Computed values

crystal & system & theory & remark & stable charge across the gap of Si [e] \\
\hline
an O vacancy with added H and F near the interface of Si4O5N2 on Si(001) & 0.3 Å into the amorphous Si4O5N2 from interface 1 & HISS & one site in one model; shallow levels aren't counted; its depth differs with its charge & 0.00 \\
O vacancy with added NH near the interface of SiO2 on Si(001) (model 2) & 5.2 angstroms inside the SiO$_2$ (amorphous) from interface 1 & HISS & one site in one model; shallow levels aren't counted & 0.00 \\
near-interface Si DB (three Si back bonds) with extra H in HfSiO$_4$/Si(001) & at a depth of 0.7 Å in Si, measured from interface 1 between its upper (001) face and HfSiO$_4$ & r2SCAN & one site in one model; shallow levels aren't counted; a lower structure may be missing & 0.00 \\